Simulation summary

r²SCAN+D4 predicts that S$_{2}$O$_{3}$Cl$_{3}$ (P$\bar{1}$, triclinic) has a calculated band gap of 2.40 eV.

r2SCAN predicts that Rb$_{3}$Pd$_{2}$H$_{3}$ (I4/mmm, tetragonal) has a ρ$_{calc}$ of 4.27 g/cm³, a formation energy with respect to competing phases of 31 meV atom⁻¹ and an energy of cohesion of 2.43 eV/atom.

r²SCAN+rVV10 gives KCoCl$_{3}$ (Pm$\bar{3}$m, cubic) a volume per atom of 22.6 Å³ per atom.

r2SCAN gives FeBe$_{3}$ (P6$_{3}$/mmc, hexagonal) (spin-restricted) a volume per atom of 8.2 Å³ per atom.

G0W0 from r²SCAN predicts that HgPt2I6 (P-1) (start: r²SCAN) has a minimum direct gap from r²SCAN-based G₀W₀ of 2.20 eV and an energy of the minimum direct gap above E$_{g}$ in r²SCAN-based G₀W₀ of 0.19 eV.

PBEsol+U+V gives CoFeF$_{6}$ (P2$_{1}$/c, monoclinic) (element: Co) a mean U_LR of 6.68 eV, an average metal–ligand intersite Hubbard V from linear response of 1.36 eV and a PBEsol+U+V d-orbital weight at the VBM of 17 %.

r2SCAN predicts that CaAuF7 (Imma) has a formation enthalpy of -2.07 eV/atom.

r²SCAN+U predicts that Au$_{2}$CrF$_{7}$ (C2/m, monoclinic) has a formation enthalpy of -1.78 eV/atom.

r2SCAN predicts that A15 Mo$_{3}$Ga (Pm$\bar{3}$n, cubic) has a ρ$_{calc}$ of 9.86 g/cm³, a formation energy with respect to competing phases of -132 meV atom⁻¹, an energy of cohesion of 5.12 eV/atom and a N(E$_{F}$) of 0.44 per eV per atom.

r2SCAN gives IrZnSr2O6 (P21/c) a magnetization M of 0.00 μB/atom.

HSE06 predicts that FeCo$_{2}$P$_{6}$ (P2$_{1}$/c, monoclinic) has a calculated direct band gap of 1.36 eV.

r2SCAN gives Cs2PtHg (Cmcm) a volume per atom of 40.1 Å³ per atom.

vdW-DF3-opt2 predicts that γ-InSe (R3m, rhombohedral) has a ρ$_{calc}$ of 5.45 g/cm³ and a formation energy with respect to competing phases of -18 meV atom⁻¹. When it is measured, the density is 5.59 g/cm³ (rhombohedral).

r2SCAN gives CoMnFe2O6 (R3) (remark: the magnetic order is undecided) a maximum magnetic moment on an individual atom of 3.69 μB, a saturation magnetic polarisation J$_{s}$ of 0.00 T, a magnitude of the spin polarisation P at the Fermi energy of 100 % and a min(E$_{non}$-FM) − E$_{FM}$ of -144.5 meV per magnetic atom.

HSE06 gives Cs$_{2}$KYCl$_{6}$ (Fm$\bar{3}$m, cubic) a calculated band gap of 6.52 eV.

r²SCAN+rVV10 predicts that RhO$_{2}$H (P2$_{1}$3, cubic) has a calculated band gap of 1.05 eV.

DD-RSH-CAM with spin-orbit coupling predicts that ThOS (P4/nmm, tetragonal) has a calculated excess of the smallest direct bandgap over the fundamental bandgap at the DD-RSH-CAM level of 0.00 eV.

r²SCAN+U predicts that CuMoF$_{8}$ (P42$_{1}$2, tetragonal) has a formation enthalpy of -2.29 eV/atom.

PBE gives U9Si2C8 (I4/mmm) a formation enthalpy of -0.16 eV/atom.

r2SCAN predicts that CeTiB$_{4}$ (P6/mmm, hexagonal) has a volume per atom of 10.3 Å³ per atom.

HSE06 predicts that NaInF$_{4}$ (P2/c, monoclinic) has a magnetization M of 0.00 μB/atom.

r²SCAN+rVV10 predicts that CsAgC$_{2}$ (P4$_{2}$/mmc, tetragonal) has a K$_{0}$ of 26 GPa.

r²SCAN+rVV10 gives CaCoSi$_{2}$O$_{6}$ pyroxene a magnetization M of 0.00 μB/atom.

r2SCAN gives Sc$_{2}$Co$_{2}$Sn (P4/mbm, tetragonal) (spin-restricted) a volume per atom of 16.7 Å³ per atom.